Calculated properties

According to optB88-vdW, Ta2RuAl3 (P6_3/mmc) has a DOS within ~0.4 eV of E_F of 0.650 states/eV per atom.
At the EAM (force field) level, the Ag2Cu7 (110) surface (Immm) (t_film = 8.4 Å) shows a specific surface energy of 1.1 J/m^2.
At the r2SCAN+rVV10 level, a neutral Mo vacancy defect (next to 3 Se and 3 Te) in Mo2SSe2Te (P-6m2) (36-atom supercell) shows a mean outward displacement of first-shell atoms from the defect site of -0.039 angstrom and a greatest distance moved by any host atom of 0.167 angstrom.
At the r²SCAN level, helvite (Be3Mn4Si3O12S) (remark: not the ground state) shows a magnetic moment of 0.9 μB/atom.
According to GAM, La8AsP2NS3 (C2/m) has an average volume per atom of 29 Å³/atom.
According to r2SCAN+SOC, PtPd4Bi (C2/m) has a DOS within ~0.4 eV of E_F of 0.720 states/eV per atom.
According to r²SCAN, the Ir2Ni (001) surface (I4/mmm) (t_film = 10.8 Å) has a specific surface energy of 3.2 J/m^2.
According to TASK, FrCs2NbO4 (I-42m) has an electron effective mass of 0.51 m_e.
According to r²SCAN, WRu2Si (P4/mmm) has a DOS within ~0.2 eV of E_F of 0.502 states/eV per atom and an average electron speed at the Fermi level of 5.775 10⁵ m/s.
At the r²SCAN level, the (110) surface of LaYNiCu (F-43m) (4.9 Å film) shows a specific surface energy of 0.8 J/m^2.
At the vdW-DF2 level, a Zn-for-Ga substitution in Ti4GaC2S (P-6m2) (1 of 4 replaced) (remark: doubtful: it includes the strain energy of another functional's geometry) shows an energy of substitution of 0.4 eV.
At the rMS-RPBEl level, the Hf2NbCN2 (110) surface (I4mm) (t_film = 6.7 Å) (remark: doubtful: it includes the strain energy of another functional's geometry) shows a specific surface energy of 1.4 J/m^2.